(001)-oriented Ir3NbTi surface (I4mm), slab: large / the study of adsorption in BEEF-vdW (on RPBE's structures) / spread of the adsorption energy of H over BEEF-vdW's ensemble 0.09 eV
(001)-oriented HgPt4Pd2Mg5 surface (P4/mmm) / the study of adsorption in BEEF-vdW (on RPBE's structures) / spread of the adsorption energy of H over BEEF-vdW's ensemble 0.12 eV
(011)-oriented TiSi2-type titanium digermanide surface, slab: large / the study of adsorption in BEEF-vdW (on RPBE's structures) / spread of the adsorption energy of H over BEEF-vdW's ensemble 0.09 eV / spread of the adsorption energy of N over BEEF-vdW's ensemble 0.34 eV / spread of the adsorption energy of H less that of N over BEEF-vdW's ensemble 0.34 eV
NiCo3Sn6Te6 (P1), (001) surface / the study of adsorption in BEEF-vdW (on RPBE's structures) / spread of the adsorption energy of H over BEEF-vdW's ensemble 0.09 eV / spread of the adsorption energy of O over BEEF-vdW's ensemble 0.35 eV / spread of the adsorption energy of H less that of O over BEEF-vdW's ensemble 0.32 eV
TiCuSi (Pnma), (210) surface, slab: large / the study of adsorption in BEEF-vdW (on RPBE's structures) / spread of the adsorption energy of H over BEEF-vdW's ensemble 0.06 eV
Nb10O23 (C2/m), (001) surface, slab: large / the study of adsorption in BEEF-vdW (on RPBE's structures) / spread of the adsorption energy of H over BEEF-vdW's ensemble 0.13 eV